Computed values

Compound; Space group; Method; Result
K2CrS4; Pnma, no. 62; r²SCAN+rVV10; "3p-projected electron count per K site in the occupied bands 6.0; normalized first moment of the occupied K 3p projected density of states about the VBM -13.05 eV; 3d-projected electron count per Cr site in the occupied bands 5.0; normalized first moment of the occupied Cr 3d projected density of states about the VBM -3.06 eV; 3p-projected electron count per S site in the occupied bands 4.6; normalized first moment of the occupied S 3p projected density of states about the VBM -2.18 eV"
C2H6O2S; Cmcm, no. 63; r²SCAN+rVV10; "C44 11.7 GPa; C55 8.6 GPa; C66 9.3 GPa"
Ti2GaN; P63/mmc; r2SCAN; "reflectance at a wavelength of 450 nm 53 %; reflectance at a wavelength of 550 nm 57 %; reflectance at a wavelength of 633 nm 51 %; reflectance at a wavelength of 650 nm 51 %"
PdAuF6; P-1, no. 2; HSE06; size of the largest magnetic moment inside any gold atomic sphere 0.59 μ_B
SrInGa2; Pnma, no. 62; r2SCAN; density of states at the Fermi energy 0.32 per eV per atom
NpCl3; Cmcm, no. 63; r²SCAN+rVV10; shortest Np–Cl bond length 2.78 Å
WIrP; Pnma; r2SCAN; "interband ε2 at 0.5 eV 11; interband ε2 at 0.75 eV 15; interband ε2 at 1 eV 23; interband ε2 at 1.25 eV 24; interband ε2 at 1.5 eV 28; interband ε2 at 2 eV 28"
HgAs2O6; P-31m, no. 162; r2SCAN; CBM effective mass 0.23 m_e